First-principles data

cobalt nickel silicide Co3NiSi4 [#146], +2% biaxial strain in the (11-20) plane by GGA-PBEsol -> c 7.802 angstrom, density 6.605 g/cc, average distance from each atom to its closest neighbor 2.309 angstrom, minimum first-shell coordination distance d_min of Co 2.292 angstrom, first-shell Co bond distance (max.) 2.782 angstrom, perpendicular strain ε⊥ along the (11-20) normal -1.462 %
TaSbS5 [#107] by GGA-PBE (remark: doubtful) -> c 13.86 angstrom
rutile TiO2, -0.75% biaxial strain in the (100) plane by GGA-PBE -> c 2.942 angstrom, density 4.175 g/cc, average distance from each atom to its closest neighbor 1.951 angstrom, minimum first-shell coordination distance d_min of O 1.951 angstrom, first-shell O bond distance (max.) 2.004 angstrom, perpendicular strain ε⊥ along the (100) normal 0.922 % [experiment: unstrained TiO2 (rutile, P42/mnm): a = 4.594, c = 2.962 Å, density 4.26 g/cm³ (white pigment)]
Ag5SnPbO6 [P312], -1.5% uniaxial strain along [11-20] by r²SCAN -> c 6.462 angstrom, density 8.398 g/cc, average distance from each atom to its closest neighbor 2.154 angstrom, minimum first-shell coordination distance d_min of Sn 2.095 angstrom, first-shell Sn bond distance (max.) 2.101 angstrom